First-principles data

According to AM05, FeMnS3 (P21/m, #11) has a density of states within about 0.2 eV of the Fermi level of 0.772 states/eV per atom, a spin polarisation near the Fermi level of -35.25 % and a largest spin moment on one atom of 2.277 μB.
At the PBEsol level, VRh (P4/mmm, #123) (under 6 GPa) shows a density of states within about 0.2 eV of the Fermi level of 1.044 states/eV per atom and a mean Fermi velocity of 4.569 10⁵ m/s.
According to PBEsol, Ga2Sb2NP3 (P3m1) (on the lattice of Ga2Al2NP3) has a density of states within about 0.2 eV of the Fermi level of 0.326 states/eV per atom.
According to LDA, Ta5Mo2 (C2/m) has a density of states within about 0.2 eV of the Fermi level of 0.900 states/eV per atom.
At the r²SCAN+SOC level, Cs2WCl4I2 (I4/mmm) (remark: doubtful: the average over energy may be far from the value at the Fermi level itself, and can even change the other way) shows a density of states within about 0.2 eV of the Fermi level of 1.022 states/eV per atom.
According to LDA, Ni8N (Fm-3m, #225) ([001] axis strained by +1.5%, remaining dimensions unchanged) has a density of states within about 0.2 eV of the Fermi level of 1.444 states/eV per atom, a spin polarisation near the Fermi level of -38.23 % and a largest spin moment on one atom of 0.584 μB.
According to MS1, WPd8 (I4/mmm, #139) (sheared by +3.6% between the [100] and [001] axes) has a density of states within about 0.2 eV of the Fermi level of 0.789 states/eV per atom.
At the HSE06 level, Pt5Cu (P-62m, #189) (sheared by +3.6% between the [0001] and [1-100] axes) shows a density of states within about 0.2 eV of the Fermi level of 1.182 states/eV per atom, an energy relative to the unstrained cell of 1.993 meV/atom and a shear stress of 1.087 GPa.
According to r²SCAN, MnFeGe2 (P4/mmm) (-2.25% biaxial strain in the (100) plane) (remark: doubtful: this method may have relaxed the cell to another structure than the given one) has a density of states within about 0.2 eV of the Fermi level of 0.559 states/eV per atom, a mean Fermi velocity of 4.828 10⁵ m/s, a spin polarisation near the Fermi level of -23.37 %, a largest spin moment on one atom of 3.787 μB and a mean in-plane stress, positive in tension of 3.402 GPa.
According to mBEEF, Sb2RuFeO6 (P4/mmm, #123) has a density of states within about 0.2 eV of the Fermi level of 0.280 states/eV per atom, a spin polarisation near the Fermi level of -50.54 % and a largest spin moment on one atom of 4.052 μB.
According to optB88-vdW, Ti2PdNiSi4 (Pm, #6) has a density of states within about 0.2 eV of the Fermi level of 0.597 states/eV per atom.
According to PBEsol, PbSiGe2 (Pmm2, #25) ((001) biaxial strain, ε = -1.5%) has a density of states within about 0.2 eV of the Fermi level of 0.141 states/eV per atom, an energy relative to the unstrained cell of 3.455 meV/atom and a mean in-plane stress, positive in tension of -1.407 GPa.
At the HSE06 level, Ni2AuIn4 (R-3m, #166) shows a density of states within about 0.2 eV of the Fermi level of 0.358 states/eV per atom.
At the SCAN level, AgZrP2 (P4/nmm, #129) shows a density of states within about 0.2 eV of the Fermi level of 0.315 states/eV per atom.
At the LDA level, ordered Nb0.75Ta0.25Ru (P4/mmm, #123) shows a density of states within about 0.2 eV of the Fermi level of 0.900 states/eV per atom.
According to HSE03, Ag2Te2Se (C2/m, #12) ((001) biaxial strain, ε = -4.5%) has a density of states within about 0.2 eV of the Fermi level of 0.376 states/eV per atom.
At the HSE06 level, Sn2Te (Cmcm, #63) shows a density of states within about 0.2 eV of the Fermi level of 0.370 states/eV per atom.
According to LDA (VWN), TiNb2Mo (Immm, #71) has a density of states within about 0.2 eV of the Fermi level of 1.236 states/eV per atom and a mean Fermi velocity of 3.748 10⁵ m/s.
According to HSE06, MnFe5Al4 (P4/mmm) has a density of states within about 0.2 eV of the Fermi level of 0.250 states/eV per atom, a spin polarisation near the Fermi level of -6.43 % and a largest spin moment on one atom of 3.381 μB.
At the rev-vdW-DF2 level, ZrTiPt2Pd4 (P4/mmm, #123) shows a density of states within about 0.2 eV of the Fermi level of 0.401 states/eV per atom.
At the r²SCAN+rVV10 level, WSnS3Se (Pm) shows a density of states within about 0.2 eV of the Fermi level of 0.228 states/eV per atom.
According to PBEsol, YTiPt6 (P4/mmm) has a density of states within about 0.2 eV of the Fermi level of 0.482 states/eV per atom.
At the r²SCAN+SOC level, HfTiZr4In4 (P4/m, #83) shows a density of states within about 0.2 eV of the Fermi level of 0.691 states/eV per atom, a largest spin moment on one atom of 1.281 μB and a largest orbital moment on one atom, in size of 0.040 μB.
At the PBEsol level, CoPt2Cu (P4/mmm) shows a density of states within about 0.2 eV of the Fermi level of 0.743 states/eV per atom, a mean Fermi velocity of 4.268 10⁵ m/s, a spin polarisation near the Fermi level of -41.84 %, a shear modulus (Hill average) of 102.8 GPa, a Young's modulus (Hill average) of 269.8 GPa and an elastic constant C11 of 425.8 GPa.
At the PBEsol+SOC level, V2Fe (P-3m1, #164) shows a density of states within about 0.2 eV of the Fermi level of 0.628 states/eV per atom.
According to PBEsol+SOC, Mn2Co3Sn (P-3m1) has a density of states within about 0.2 eV of the Fermi level of 0.407 states/eV per atom, a largest spin moment on one atom of 3.017 μB and a largest orbital moment on one atom, in size of 0.032 μB.
According to r²SCAN, ZrSi2 (Cmcm) (+2% biaxial strain in the (010) plane, other dimensions held) has a density of states within about 0.2 eV of the Fermi level of 0.246 states/eV per atom, an energy relative to the unstrained cell of 14.03 meV/atom and a mean in-plane stress, positive in tension of 6.435 GPa.
At the PBEsol level, MnRu2In3 (P4/mmm) (on the lattice of MnCo2In3) shows a density of states within about 0.2 eV of the Fermi level of 0.771 states/eV per atom, a spin polarisation near the Fermi level of -11.08 %, a largest spin moment on one atom of 2.767 μB, a magnetocrystalline anisotropy (positive for an easy axis) of 0.000 meV/atom, a magnetocrystalline anisotropy per volume (positive for an easy axis) of -0.003 MJ/m³ and an orbital moment of the most magnetic element of 0.030 μB.
According to LAK, La2Mo2C3 (C2/m, #12) (+3% equibiaxial strain in (100), other strain components zero) (remark: doubtful: the average over energy may be far from the value at the Fermi level itself, and can even change the other way) has a density of states within about 0.2 eV of the Fermi level of 0.414 states/eV per atom.
At the HSE06 level, Ti2Mn2Pd2AlGe (P-4m2) shows a density of states within about 0.2 eV of the Fermi level of 0.313 states/eV per atom.
According to PBEsol, dialuminum monoxide (Al2O) (I41/amd, #141) has a density of states within about 0.2 eV of the Fermi level of 0.039 states/eV per atom.
According to PBEsol, Cu3Ag3In2 (R-3m, #166) ((10-10) biaxial strain, ε = -3%) (remark: doubtful: the k-mesh, or the interpolation on it, may be too coarse) has a density of states within about 0.2 eV of the Fermi level of 0.283 states/eV per atom.